Calculated properties

* monoclinic NbW3S8 (#12): r²SCAN+D3(BJ) average distance between Nb and its 6 nearest neighbours 2.456 Å, average distance between W and its 6 nearest neighbours 2.420 Å
* monoclinic Nb3WS8 (#12): r²SCAN+D3(BJ) average distance between Nb and its 6 nearest neighbours 2.467 Å, average distance between W and its 6 nearest neighbours 2.429 Å